DFT results

crystal; symmetry; system; method; remark; result
KNbS2; P-6m2; -; LDA; -; hole conductivity effective mass (directional harmonic mean) 0.469 m_e
Zr2Co3NiSi4; C222; -; PBEsol; -; "spin polarization near the Fermi level -0.92 %; largest atomic spin magnetic moment 0.067 μ_B"
MgLa2SiSe6; R-3; -; PBEsol; without LO-TO splitting; maximum zone-center phonon frequency (no LO-TO splitting) 326 cm^-1
XeC2O4F2; C2/m; under an applied pressure of 1 GPa; rVV10; -; frequency of the lowest Γ-point optical mode (negative values denote imaginary frequencies) 64.21 cm^-1